Calculated properties

According to HSE06 + spin-orbit coupling, the junction between InAs1−xSbx (x = 0.5625) and AlSb, (001) orientation, at the in-plane lattice constant of InAs0.4375Sb0.5625 (remark: a layer has next to no gap) has a conduction band offset of AlSb with respect to InAs0.4375Sb0.5625 of 1.048 eV, a valence band offset of InAs0.4375Sb0.5625 with respect to AlSb of 0.146 eV, a calculated Eg(InAs0.4375Sb0.5625) of 0.014 eV and a calculated Eg(AlSb) of 1.209 eV.
At the HSE06 + spin-orbit coupling level, the junction between InxGa1−xSb (x = 0.875) and InxAl1−xSb (x = 0.9375), (001) orientation, at the in-plane lattice constant of InSb (remark: a layer has next to no gap) shows a conduction band offset of In0.9375Al0.0625Sb with respect to In0.875Ga0.125Sb of 0.133 eV, a valence band offset of In0.875Ga0.125Sb with respect to In0.9375Al0.0625Sb of 0.051 eV, a calculated Eg(In0.875Ga0.125Sb) of -0.024 eV and a calculated Eg(In0.9375Al0.0625Sb) of 0.160 eV.
According to HSE06 + spin-orbit coupling, the junction between GaSb and Al0.8125Ga0.1875As0.125Sb0.875, (001) orientation, at the in-plane lattice constant of GaSb has a conduction band offset of Al0.8125Ga0.1875As0.125Sb0.875 with respect to GaSb of 0.418 eV, a valence band offset of GaSb with respect to Al0.8125Ga0.1875As0.125Sb0.875 of 0.418 eV, a calculated Eg(GaSb) of 0.589 eV and a calculated Eg(Al0.8125Ga0.1875As0.125Sb0.875) of 1.425 eV.
At the a dielectric-dependent hybrid + spin-orbit coupling level, the junction between SrxPb1−xSnO3 (x = 0.5) and BaxCa1−xSnO3 (x = 0.5), (001) orientation, at the in-plane lattice constant of Sr0.5Pb0.5SnO3 (remark: this method failed a lab check: barrier for electrons) shows a conduction band offset of Ba0.5Ca0.5SnO3 with respect to Sr0.5Pb0.5SnO3 of -0.505 eV.
At the HSE06 + spin-orbit coupling level, the junction between AlAs1−xPx (x = 0.125) and GaAs1−xPx (x = 0.25), (001) orientation, at the in-plane lattice constant of GaAs shows a conduction band offset of GaAs0.75P0.25 with respect to AlAs0.875P0.125 of 0.096 eV, a valence band offset of AlAs0.875P0.125 with respect to GaAs0.75P0.25 of -0.563 eV, a calculated Eg(AlAs0.875P0.125) of 1.974 eV and a calculated Eg(GaAs0.75P0.25) of 1.506 eV.
According to HSE06 + spin-orbit coupling, the junction between InP1−xSbx (x = 0.375) and InAs, (110) orientation, at the in-plane lattice constant of InAs has a conduction band offset of InAs with respect to InP0.625Sb0.375 of -0.444 eV, a valence band offset of InP0.625Sb0.375 with respect to InAs of 0.197 eV, a calculated Eg(InP0.625Sb0.375) of 0.546 eV and a calculated Eg(InAs) of 0.300 eV.
According to HSE06 + spin-orbit coupling, Cd0.875Mg0.125S0.375Se0.625/Hg0.0625Mg0.9375S0.0625Se0.9375 on InP(001) has a conduction band offset of Hg0.0625Mg0.9375S0.0625Se0.9375 with respect to Cd0.875Mg0.125S0.375Se0.625 of 0.924 eV, a valence band offset of Cd0.875Mg0.125S0.375Se0.625 with respect to Hg0.0625Mg0.9375S0.0625Se0.9375 of 0.423 eV, a calculated Eg(Cd0.875Mg0.125S0.375Se0.625) of 1.779 eV and a calculated Eg(Hg0.0625Mg0.9375S0.0625Se0.9375) of 3.125 eV.
At the HSE06 + spin-orbit coupling level, the junction between In0.9375Ga0.0625P0.5625Sb0.4375 and Al0.3125Ga0.6875As0.0625Sb0.9375, (001) orientation, at the in-plane lattice constant of GaSb shows a conduction band offset of Al0.3125Ga0.6875As0.0625Sb0.9375 with respect to In0.9375Ga0.0625P0.5625Sb0.4375 of 0.625 eV, a valence band offset of In0.9375Ga0.0625P0.5625Sb0.4375 with respect to Al0.3125Ga0.6875As0.0625Sb0.9375 of -0.222 eV, a calculated Eg(In0.9375Ga0.0625P0.5625Sb0.4375) of 0.542 eV and a calculated Eg(Al0.3125Ga0.6875As0.0625Sb0.9375) of 0.944 eV.
According to a dielectric-dependent hybrid + spin-orbit coupling, the junction between β-(InxGa1−x)2O3 (x = 0.125) and β-Al0.25In0.5Ga1.25O3, (−201) orientation, at the in-plane lattice constant of β-In0.25Ga1.75O3 has a conduction band offset of β-Al0.25In0.5Ga1.25O3 with respect to β-In0.25Ga1.75O3 of 0.087 eV, a calculated Eg(β-In0.25Ga1.75O3) of 4.757 eV and a calculated Eg(β-Al0.25In0.5Ga1.25O3) of 4.630 eV.
At the a dielectric-dependent hybrid + spin-orbit coupling level, LaSc0.5In0.5O3/LaScO3 on SrSn0.75Ti0.25O3(001) (remark: this method failed a lab check: barrier for electrons) shows a conduction band offset of LaScO3 with respect to LaSc0.5In0.5O3 of -0.409 eV.
At the HSE06 + spin-orbit coupling level, the junction between AlxGa1−xN (x = 0.125) and AlxGa1−xN (x = 0.5625), (0001) orientation, at the in-plane lattice constant of Al0.125Ga0.875N shows a conduction band offset of Al0.5625Ga0.4375N with respect to Al0.125Ga0.875N of 0.510 eV, a calculated Eg(Al0.125Ga0.875N) of 3.489 eV and a calculated Eg(Al0.5625Ga0.4375N) of 4.275 eV.
At the HSE06 + spin-orbit coupling level, the junction between GaP and AlxGa1−xP (x = 0.3125), (110) orientation, at the in-plane lattice constant of GaP shows a conduction band offset of Al0.3125Ga0.6875P with respect to GaP of -0.185 eV, a valence band offset of GaP with respect to Al0.3125Ga0.6875P of 0.178 eV, a calculated Eg(GaP) of 2.218 eV and a calculated Eg(Al0.3125Ga0.6875P) of 2.211 eV.
According to HSE06 + spin-orbit coupling, the junction between In0.9375Al0.0625As0.75Sb0.25 and AlAs1−xSbx (x = 0.75), (001) orientation, at the in-plane lattice constant of GaSb has a conduction band offset of AlAs0.25Sb0.75 with respect to In0.9375Al0.0625As0.75Sb0.25 of 1.073 eV, a valence band offset of In0.9375Al0.0625As0.75Sb0.25 with respect to AlAs0.25Sb0.75 of 0.132 eV, a calculated Eg(In0.9375Al0.0625As0.75Sb0.25) of 0.175 eV and a calculated Eg(AlAs0.25Sb0.75) of 1.380 eV.
At the HSE06 + spin-orbit coupling level, the junction between In0.3125Al0.6875As0.3125Sb0.6875 and InxGa1−xAs (x = 0.6875), (001) orientation, at the in-plane lattice constant of Al0.875Ga0.125Sb shows a conduction band offset of In0.6875Ga0.3125As with respect to In0.3125Al0.6875As0.3125Sb0.6875 of -1.250 eV, a valence band offset of In0.3125Al0.6875As0.3125Sb0.6875 with respect to In0.6875Ga0.3125As of 0.032 eV, a calculated Eg(In0.3125Al0.6875As0.3125Sb0.6875) of 1.280 eV and a calculated Eg(In0.6875Ga0.3125As) of 0.061 eV.
At the HSE06 + spin-orbit coupling level, the junction between InP and InxAl1−xAs (x = 0.4375), (110) orientation, at the in-plane lattice constant of In0.4375Al0.5625As shows a conduction band offset of In0.4375Al0.5625As with respect to InP of 0.299 eV, a valence band offset of InP with respect to In0.4375Al0.5625As of -0.122 eV, a calculated Eg(InP) of 1.408 eV and a calculated Eg(In0.4375Al0.5625As) of 1.584 eV.
At the a dielectric-dependent hybrid + spin-orbit coupling level, the junction between β-Ga2O3 and β-(AlxGa1−x)2O3 (x = 0.375), (001) orientation, at the in-plane lattice constant of β-Al0.5In0.25Ga1.25O3 shows a conduction band offset of β-Al0.75Ga1.25O3 with respect to β-Ga2O3 of 0.619 eV, a calculated Eg(β-Ga2O3) of 4.972 eV and a calculated Eg(β-Al0.75Ga1.25O3) of 5.611 eV.